When an aluminum–yttrium defect pair (Al_Hf–Y_Hf) in monoclinic HfO2 (charge -1, spin 1/2, about C1 symmetry, nucleus: Hf with 7 O at 2.02 to 2.31 Å, 2.14 Å from the atom with the most spin) is calculated with r2SCAN on HSE06 geometries (remark: this charge is never the stable one; the isotropic part lacks core polarization), the ¹⁷⁷Hf Fermi contact hyperfine interaction is -20.4 MHz and the axial part (A∥ − A_iso)/2 of the ¹⁷⁷Hf hyperfine tensor is 0.88 MHz.